{"compound": "Ir(111) surface with a 1/4 ML (2×2) oxygen overlayer in fcc hollow sites", "system": "surface Ir atom (bonded to 9 Ir, and to Si of the adsorbate; 1.2 Å below the adsorbate-free surface's top heavy atom) beside reacted SiBr4 (split into Br2Si (on Ir and O) and 2 × Br (on Ir)), coverage 0.98 per nm²", "method": "PBEsol ΔSCF on r2SCAN+rVV10 geometries", "remark": "its lab check passed, but had no case like this; other products may be lower", "Ir 4f7/2 BE (vs. EF, one-point calibration to experiment) [eV]": 60.52, "Ir 4f7/2 BE shift from the substrate signal [eV]": -0.29}